Simulation summary

crystal	symmetry	system	method	electron affinity [eV]
orthorhombic YSc2N3	Pmmn	(100) surface, 9.7 Å slab	r2SCAN	2.23